DFT results

Formula; Symmetry; Case; Method; Remark; Result; measured
trigonal O6 Pb1 S1 W1; P3, #143; -; SevenNet-0 (machine-learned potential); without LO-TO splitting; top optical phonon 898 cm⁻¹; -
hexagonal Ba1 Ca1 O1 S1; P63mc, #186; -; DFT (PBEsol); -; static permittivity 10; -
orthorhombic F5 N2 P1; Immm, #71; -; rVV10; -; volume 15 Å³ per atom; -
hexagonal Nb1 Rh2; P63/mmc, #194; -; N12; -; energy of formation -0.4 eV per atom; -
trigonal Al2 Ga4 N1 Sb5; P3m1, #156; -; DFT (PBEsol); -; volume 26 Å³ per atom; -
tetragonal Sc2 Te1; P4/nmm, #129; -; MACE-MPA-0 (machine-learned potential); -; "elastic constant C44 30.72 GPa; Poisson's ratio (Hill average) 0.236; longitudinal speed of sound in a polycrystal 4.184 km/s; transverse speed of sound in a polycrystal 2.460 km/s; elastic Debye temperature 273.5 K"; -
tetragonal Mg2Si (dimagnesium silicide); P4/nmm, #129; -; r2SCAN meta-GGA; -; "lattice constant a 4.165 Å; lattice constant c 6.887 Å; density 2.132 g/cm³; mean distance to the nearest neighbour 2.688 Å"; Mg2Si (Fm-3m): density 1.95 g/cm³
orthorhombic Ti1 W1; Cmm2, #35; -; WC; -; density of states within about 0.2 eV of the Fermi level 1.358 states/eV per atom; -
hexagonal Au3 Nb1; P63/mmc, #194; -; DFT (PBEsol); -; "lowest optical phonon at the zone centre (negative if imaginary) 23.77 cm⁻¹; resistivity from phonons at 300 K (in the basal plane) 70.16 μΩ cm; resistivity from phonons at 300 K (along c) 77.81 μΩ cm; electron-phonon coupling constant λ 0.859; electrons' mean free path at 300 K 2.265 nm"; -
tetragonal Ag1 Al1 Mn2 O4; I-42m, #121; -; HSE06 hybrid DFT; not the ground state; energy of formation -1.9 eV per atom; -
monoclinic Au2 F8 Zn1; C2/m, #12; -; r2SCAN+rVV10; -; calculated band gap 1.9 eV; -
cubic Ba2 O6 Pb1 Zr1; Fm-3m, #225; -0.5% uniaxial strain parallel to [111]; PET-MAD-S 1.6 (machine-learned potential); -; "energy relative to the unstrained cell 0.243 meV/atom; uniaxial stress, positive in tension -1.003 GPa"; -
trigonal C3 Ge1 Mo1 Ti1; P3m1, #156; biaxial ε∥ = -1.6%, (0001) plane; HSE06 hybrid DFT; -; volume 12 Å³ per atom; -
delafossite PdCoO2; R-3m; at 10 GPa; DFT-LDA; -; density of states within about 0.2 eV of the Fermi level 0.135 states/eV per atom; -
monoclinic Au1 Mg1 Zn1; Pm, #6; -; DFT (PBEsol); -; "lowest optical phonon at the zone centre (negative if imaginary) 56.54 cm⁻¹; electron-phonon coupling constant λ 0.409; electrons' mean free path at 300 K 12.56 nm"; -
VRh; Cmmm; -; SevenNet-l3i5 (machine-learned potential); -; lowest optical phonon at the zone centre (negative if imaginary) 79.96 cm⁻¹; -
tetragonal Al2 Pd1; I4/mmm, #139; -; PET-OMAD-S (machine-learned potential); -; volume 15 Å³ per atom; -
rhombohedral As1 Cu3 Mg2; R-3m, #166; -; SevenNet-0 (machine-learned potential); -; lowest optical phonon at the zone centre (negative if imaginary) 64.28 cm⁻¹; -
monoclinic O4 Sb1 Sc1; P21/c, #14; -; DFT-LDA; -; calculated band gap 2.2 eV; -
orthorhombic Ge2 Ir1 Ru1; Pmc21, #26; -; r2SCAN+rVV10; -; volume 15 Å³ per atom; -
tetragonal Co1 Ti2; I4/mcm, #140; -; BEEF-vdW; -; energy of formation -0.2 eV per atom; -
monoclinic Al4 As2 In1 Sb3; Cm, #8; +2% uniaxial strain parallel to [010]; DFT (PBEsol); -; volume 28 Å³ per atom; -
monoclinic Ga2 S1 Se2; Cc, #9; -; optB88-vdW; -; calculated band gap 1.5 eV; -
orthorhombic Hf1 Mo4 Ta1; Cmmm, #65; -; PET-MAD-S 1.6 (machine-learned potential); -; lowest optical phonon at the zone centre (negative if imaginary) 132.4 cm⁻¹; -